Within MS2, HfW2Si6 (space group C222) is found to have an energy of formation of -0.2 eV/atom. HgPtCl₆ (space group C2/m) was studied in HSE06+D3, where its shortest distance from Hg to its first shell of neighbours equals 2.597 Å and its longest distance from Hg to its first shell of neighbours equals 2.922 Å.